DFT results

compound	symmetry	case	method	remark	result
Nb7Pb	I4/mmm	-	MACE-MPA-0 (machine-learned potential)	-	polycrystalline shear modulus in the Voigt-Reuss-Hill approximation 37.69 GPa; Hill Young's modulus E_H 105.5 GPa; C11 222.7 GPa; C12 167.4 GPa; C13 146.3 GPa; C33 216.7 GPa
hexagonal In2ZrC	#194	-	PET-OMAD-S (machine-learned potential)	doubtful: it relaxed to a cell whose proportions differ from the given one's by over 8%	polycrystalline shear modulus in the Voigt-Reuss-Hill approximation 47.40 GPa; Hill Young's modulus E_H 123.5 GPa; C11 155.9 GPa; C12 76.34 GPa; C13 71.09 GPa; C33 191.2 GPa
PtPdCd4	P4/mmm	-	PET-OMat-S (machine-learned potential)	-	polycrystalline shear modulus in the Voigt-Reuss-Hill approximation 9.49 GPa; Hill Young's modulus E_H 27.27 GPa; C11 84.29 GPa; C12 66.81 GPa; C13 65.86 GPa; C33 83.73 GPa
hexagonal Ti6RuGa2	#189	-	MACE-MPA-0 (machine-learned potential)	-	polycrystalline shear modulus in the Voigt-Reuss-Hill approximation 41.60 GPa; Hill Young's modulus E_H 111.6 GPa; C11 164.4 GPa; C12 95.28 GPa; C13 96.30 GPa; C33 148.6 GPa
rhombohedral TlIn4I5	#166	-	GGA-PBEsol	-	polycrystalline shear modulus in the Voigt-Reuss-Hill approximation 7.29 GPa; Hill Young's modulus E_H 19.26 GPa; C11 27.97 GPa; C12 9.75 GPa; C13 16.16 GPa
orthorhombic HfNb2P	#63	-	MACE-MPA-0 (machine-learned potential)	-	polycrystalline shear modulus in the Voigt-Reuss-Hill approximation 83.78 GPa; Hill Young's modulus E_H 218.0 GPa; ν_H 0.301; v_L (polycrystal) 5.562 km/s; v_t (polycrystal) 2.967 km/s; Debye temperature Θ_D from the average sound velocity 382.0 K
tetragonal Sc5Ag4Cd	#123	-	r²SCAN	-	polycrystalline shear modulus in the Voigt-Reuss-Hill approximation 36.25 GPa; Hill Young's modulus E_H 95.15 GPa; C11 118.1 GPa; C12 67.86 GPa; C13 71.07 GPa; C33 105.4 GPa
rhombohedral Fe5Co2Pt	#160	-	MACE-MPA-0 (machine-learned potential)	-	polycrystalline shear modulus in the Voigt-Reuss-Hill approximation 72.51 GPa; Hill Young's modulus E_H 193.5 GPa; C11 329.9 GPa; C12 147.5 GPa; C13 108.7 GPa; C33 365.1 GPa
tetragonal Au3Cd4	#139	-	PET-OMat-S (machine-learned potential)	-	polycrystalline shear modulus in the Voigt-Reuss-Hill approximation 10.39 GPa; Hill Young's modulus E_H 29.71 GPa; C11 67.58 GPa; C12 63.67 GPa; C13 69.52 GPa; C33 134.0 GPa
In2MoO6	I-42m	-	GGA-PBEsol	-	polycrystalline shear modulus in the Voigt-Reuss-Hill approximation 46.61 GPa; Hill Young's modulus E_H 126.4 GPa; C11 180.3 GPa; C12 138.9 GPa; C13 109.9 GPa
trigonal Hg2Zn4S3Se3	#156	-	Stillinger-Weber (force field)	-	polycrystalline shear modulus in the Voigt-Reuss-Hill approximation 28.12 GPa; Hill Young's modulus E_H 74.79 GPa; C11 112.0 GPa; C12 54.20 GPa; C13 51.88 GPa; C33 119.5 GPa
hexagonal Mn4SnC2As	#187	-	GGA-PBEsol	not the ground state	polycrystalline shear modulus in the Voigt-Reuss-Hill approximation 82.27 GPa; Hill Young's modulus E_H 215.4 GPa; C11 304.4 GPa; C12 135.4 GPa; C13 135.1 GPa; C33 276.4 GPa
BaMgAg2As2O8	P-3	-	SevenNet-0 (machine-learned potential)	-	polycrystalline shear modulus in the Voigt-Reuss-Hill approximation 26.86 GPa; Hill Young's modulus E_H 71.63 GPa; C11 129.1 GPa; C12 75.91 GPa; C13 43.15 GPa; C33 88.23 GPa
ZrNbPd12Sb2	I4/mmm	-	PET-OMat-S (machine-learned potential)	-	polycrystalline shear modulus in the Voigt-Reuss-Hill approximation 49.75 GPa; Hill Young's modulus E_H 134.5 GPa; C11 191.7 GPa; C12 129.6 GPa; C13 127.1 GPa; C33 212.4 GPa
Pd4Ge	P4/nbm	-	PET-OMAD-S (machine-learned potential)	-	polycrystalline shear modulus in the Voigt-Reuss-Hill approximation 35.52 GPa; Hill Young's modulus E_H 99.57 GPa; C11 217.8 GPa; C12 149.8 GPa; C13 147.8 GPa; C33 196.7 GPa
SrGeP2O8	C2/m	-	MACE-MPA-0 (machine-learned potential)	-	polycrystalline shear modulus in the Voigt-Reuss-Hill approximation 51.92 GPa; Hill Young's modulus E_H 127.1 GPa; ν_H 0.224; v_L (polycrystal) 6.217 km/s; v_t (polycrystal) 3.708 km/s; Debye temperature Θ_D from the average sound velocity 521.9 K
triclinic InGa3SbAs3	#1	with the lattice vectors of InAl3SbAs3	PET-OMat-S (machine-learned potential)	-	polycrystalline shear modulus in the Voigt-Reuss-Hill approximation 30.91 GPa; Hill Young's modulus E_H 77.86 GPa; ν_H 0.260; v_L (polycrystal) 4.259 km/s; v_t (polycrystal) 2.427 km/s; Debye temperature Θ_D from the average sound velocity 269.3 K
orthorhombic Ca2GeSb2	#36	-	PET-OMat-S (machine-learned potential)	-	polycrystalline shear modulus in the Voigt-Reuss-Hill approximation 15.45 GPa; Hill Young's modulus E_H 40.67 GPa; ν_H 0.316; v_L (polycrystal) 3.593 km/s; v_t (polycrystal) 1.864 km/s; Debye temperature Θ_D from the average sound velocity 200.8 K
orthorhombic Al5PAs4	#44	-	GGA-PBEsol	-	polycrystalline shear modulus in the Voigt-Reuss-Hill approximation 40.65 GPa; Hill Young's modulus E_H 103.3 GPa; ν_H 0.271; Vickers hardness predicted by an empirical model 6.138 GPa; v_L (polycrystal) 6.120 km/s
tetragonal TiCu5As	#123	-	PET-OMat-S (machine-learned potential)	-	polycrystalline shear modulus in the Voigt-Reuss-Hill approximation 17.39 GPa; Hill Young's modulus E_H 49.61 GPa; C11 117.4 GPa; C12 109.5 GPa; C13 105.7 GPa; C33 136.4 GPa
monoclinic PtZn2Ag2	#8	-	PET-OMAD-S (machine-learned potential)	-	polycrystalline shear modulus in the Voigt-Reuss-Hill approximation 24.98 GPa; Hill Young's modulus E_H 70.53 GPa; ν_H 0.412; v_L (polycrystal) 3.722 km/s; v_t (polycrystal) 1.441 km/s; Debye temperature Θ_D from the average sound velocity 197.5 K
monoclinic RuNi2Cu5	#12	-	MACE-MPA-0 (machine-learned potential)	-	polycrystalline shear modulus in the Voigt-Reuss-Hill approximation 60.18 GPa; Hill Young's modulus E_H 160.3 GPa; ν_H 0.332; v_L (polycrystal) 5.081 km/s; v_t (polycrystal) 2.548 km/s; Debye temperature Θ_D from the average sound velocity 371.6 K
Tl2PdF3Cl	Amm2	-	SevenNet-0 (machine-learned potential)	-	polycrystalline shear modulus in the Voigt-Reuss-Hill approximation 5.15 GPa; Hill Young's modulus E_H 13.59 GPa; ν_H 0.319; v_L (polycrystal) 1.770 km/s; v_t (polycrystal) 0.913 km/s; Debye temperature Θ_D from the average sound velocity 106.5 K
rhombohedral Ag3ZrF7	#160	-	PET-MAD-S 1.6 (machine-learned potential)	-	polycrystalline shear modulus in the Voigt-Reuss-Hill approximation 14.68 GPa; Hill Young's modulus E_H 40.64 GPa; C11 74.82 GPa; C12 41.45 GPa; C13 52.27 GPa; C33 98.18 GPa